Calculated properties

Formula  Space group  experiment  Method  Remark  ΔH_f [eV atom⁻¹]
Ag4OSe  P4mm  -  r2SCAN+D3(BJ)  doubtful: it relaxed to a cell whose proportions differ from the given one's by over 8%  -0.01
Pd2Au2Al  I4/mmm  -  PBEsol  -  -0.50
InGa3Sb2As2  R3m  -  PBEsol  -  -0.17
Mo2Si2C  P6_3/mmc  -  PET-OMAD-S (machine-learned potential)  -  -0.15
W4Ni3  P6/mmm  -  LDA  doubtful: it includes the strain energy of another functional's geometry  0.04
Ni5PTe2  I4/mmm  -  rVV10  -  -0.18
Hf2SiP3  P-4m2  -  LDA  doubtful: it includes the strain energy of another functional's geometry  -0.99
Sr2Ga2Al2TeS7  Cm  -  PET-MAD-S 1.6 (machine-learned potential)  -  -1.46
Zr2TiVN4  P3m1  -  r2SCAN+SOC  -  -1.57
Ba2Au2Zn  Immm  -  WC  doubtful: it includes the strain energy of another functional's geometry  -0.55
Ba2RuRhSi2  P-4m2  -  HSE06  doubtful: it relaxed to a cell whose proportions differ from the given one's by over 8%  -0.80
TaWNiCu  Pmmm  -  HSE06  -  0.21
Ru2NiGa  P4/mmm  -  PBEsol  -  -0.05
CaPtCN  P4/nmm  -  HSE06  doubtful: it includes the strain energy of another functional's geometry  -0.37
Zr3CuZn2  P4mm  -  r2SCAN+D3(BJ)-ATM+SOC  -  -0.19
rock-salt MgSe  Fm-3m  formation enthalpy = -272 kJ/mol (NaCl type (B1), 298 K)  PBEsol  -  -1.27
HfTiZnCu  P4mm  -  mBEEF  -  -0.16
TiAuZnAl  Pmmm  -  r2SCAN+SOC  -  -0.43
ZnIn4As4S  R3m  -  PET-OMat-S (machine-learned potential)  -  -0.30
Ag4TiTe4  I-42m  -  r2SCAN+rVV10  -  -0.28
Cu2InBSe4  I-4  -  r²SCAN  -  -0.35
Cd2MgSeTe2  Cm  -  rev-vdW-DF2  doubtful: it includes the strain energy of another functional's geometry  -0.66
Ba4AsBr4Cl  Immm  -  LAK  doubtful: it includes the strain energy of another functional's geometry  -2.38
Ba3Sc4O9  R-3  -  mBEEF  doubtful: it includes the strain energy of another functional's geometry  -3.52